the gas-phase ion-pair formation e⁻ + Te(SiMe3)Cl → Te(SiMe3)⁺ + Cl⁻ + e⁻ was studied in ωB97M-V//ωB97X-D3(BJ) (remark: not checked against measurements), where its minimum energy thermochemically required for the reaction at 0 K equals 6.93 eV.
Within rev-vdW-DF2, the band of the wag of BH2 bonded to Si (one mode per cell) at the reacting site after the step BH3(g) → BH2* + H* (at two bonded surface atoms (bare Si and bare Si)) on Si(110) surface with all other sites capped by H (1.3 nm² cell) (remark: not checked against measurements; the product may have lower forms) is found to have an IR intensity per cell with the field normal to the surface of 1.6 km/mol.
Ru(CH2)_ads → Ru_ads + CH2_ads on ruthenium (0001) was studied in harmonic transition-state theory on RPBE//rev-vdW-DF2, where its decadic logarithm of the forward rate coefficient in s⁻¹ at 200 °C equals 10.0, its decadic logarithm of the forward rate coefficient in s⁻¹ at 300 °C equals 10.5, its decadic logarithm of the forward rate coefficient in s⁻¹ at 400 °C equals 10.8 and its log10 of the reverse rate constant in s⁻¹ at 300 °C, per site at unit coverages equals 9.5.
Within scalar-relativistic PBE0, a single gas-phase pair of neutral Ge and Ba atoms (lowest electronic state found, head-on collision, by centre-of-mass energy) (remark: not checked against measurements) is found to have a distance of closest approach at 1000 eV of 0.667 Å and a distance of closest approach at 3000 eV of 0.4713 Å.
Within RPBE//rev-vdW-DF2, surface-bound AlF on the (111) facet of iridium (1.03 nm² cell) (remark: not checked against measurements; lies above a mixture of thinner and denser layers in rev-vdW-DF2) is found to have an average adsorption energy per adsorbate at a coverage of 5.8 nm⁻² (negative if bound) of -3.12 eV and an average adsorption energy per adsorbate at a coverage of 9.7 nm⁻² (negative if bound) of -2.99 eV.
Within B2GP-PLYP-D3(BJ)//ωB97X-D3(BJ), gaseous RuF2(CO)2⁺ (quartet, cation of: dicarbonyldifluororuthenium) is found to have a relative electronic energy of the doublet state (quartet = 0) of 0.48 eV.
NH3 binding to [Ni(NH3)(H2O)5]²⁺ in water (giving [Ni(NH3)2(H2O)4]²⁺ + H2O) was studied in r²SCAN-D4/SMD//B3LYP-D4 with no outer waters (remark: the same calculation in ωB97M-V/SMD missed its lab check; the method's mean absolute error on like measurements is 8.8 log units), where its log10 of the complex formation constant at 25 °C equals 5.4.
gaseous V(NEtMe)3 (name: tris(ethylmethylamido)vanadium) was studied in ωB97M-V without VV10//ωB97X-D3(BJ) (remark: not checked against measurements), where its static isotropic electronic polarizability α_iso equals 27.2 Å³.
Within optB88-vdW//r²SCAN+rVV10, the reaction Hf(NMe2)4 → HfC8H24N4(H)* (in which the surface's O-H bond parts, with what it took from the surface in brackets; Hf(NMe2)4 = tetrakis(dimethylamido)hafnium) at a full inhibitor layer of methanethiol (bound by MeSH + OH* → CH3S* + H2O; 3.3 per nm²) on amorphous HfO2 with 6.7 OH per nm² (1.19 nm² cell) (remark: not checked against measurements; from a constrained structure, not a true saddle; one patch of a glass that a learned potential made) is found to have an E_TS − E(separated reactants) of -1.37 eV and an inhibitor-induced shift in transition-state energy (inhibited minus uninhibited surface, each at its best site) of 0.90 eV.
the dissociation of an adsorbed C6 chain into CCCC* and C2* on the Si-terminated Mo3Si(110) surface (chain-C6: a chain of bare carbon atoms) was studied in rev-vdW-DF2, where its transition-state C–C bond length for the bond being broken equals 2.14 Å, its magnitude of the imaginary frequency at the transition state in the rigid-slab approximation equals 259 1/cm, its net adsorbate charge at the transition state from Bader analysis equals -4.68 e and its E_ZPE(TS) − E_ZPE(IS) equals -0.07 eV.
the dissociation of adsorbed PtO into adsorbed Pt and O on Pt(111) was studied in r²SCAN+rVV10//rev-vdW-DF2 (remark: this method puts whole depositions too far uphill), where its reaction energy for separately adsorbed reactants and products equals -0.26 eV.
Within transition-state theory on optB88-vdW//r²SCAN+rVV10, the reaction [C4H10O3P]* + Mo(CO)6 → [C4H10O3P]Mo(CO)5* + CO at a full inhibitor layer of butylphosphonic acid (bound by BuPO3H2 → PC4H10O3* + ½ H2; 5.9 per nm²) on bare Mo(110) slab (1.54 nm² cell, gas at 10 Pa) (remark: not checked against measurements; from a constrained structure, not a true saddle; with estimated vibrations) is found to have a log10 of the reaction probability per impingement at T = 250 °C of -61.4.
Y-doped m-HfO2 (P21/c), 12.5 cat% Y, with 3.12% compensating O vacancies (clamped to the polar phase's (001) plane at 0% biaxial strain, in its own lowest orientation, one quasi-random Hf28Y4O62 cell) was studied in r²SCAN+rVV10, where its effective CN of Y equals 6.6, its mean Y bond length equals 2.273 Å, its effective CN of Hf equals 6.5, its mean Hf bond length equals 2.118 Å, its effective CN of O equals 3.4 and its mean O bond length equals 2.130 Å.
An O atom (neighbours Zn at 1.91 Å (which has 4 O), Zn at 1.93 Å (5 O), In at 2.10 Å (5 O); 3.64 Å from the defect) at an O vacancy holding one H (charge +1; as H on metal; the missing O was bonded to 2 In, 1 Ga and 1 Zn; nearest metals In at 2.1 Å, Zn at 2.2 Å, Ga at 2.2 Å, In at 2.8 Å and Ga at 3.3 Å) in a-InGaZnO4 obtained at a quenching rate of 3 K ps⁻¹ was studied in HSE06 ΔSCF on r²SCAN geometries (remark: not checked against measurements; a learned potential made the glass; includes a lasting rearrangement of the glass; without the cell's charged background, about 0.2 eV higher per unit of positive charge), where its ΔE_B(O 1s) with respect to the pristine-film O average equals -1.25 eV.
the aqueous species Ga(C2H3O2)(OH)(H2O)4⁺ (octahedral, singlet, ligand bound by 1 carboxyl O; ligand, in any protonation state: acetate) was studied in ωB97M-V/SMD//B3LYP-D4 with no outer waters, where its Ga IAO atomic charge equals 1.33 e, its intrinsic atomic orbital charge on the acetate ligand equals -0.54 e, its mean IAO charge of the aqua ligands equals 0.19 e, its net charge of the coordinated OH group in the intrinsic atomic orbital basis equals -0.56 e and its max q_IAO(H) equals 0.444 e.
Within rev-vdW-DF2//r²SCAN+rVV10, the reaction Hf(OiPr)4 → C12H27HfO4* + H* (by C-H scission; Hf(OiPr)4 = tetraisopropoxohafnium) on bare W(110) (1.48 nm² cell) (remark: not checked against measurements) is found to have a ΔE, separated reactants → adsorbed products of -3.93 eV.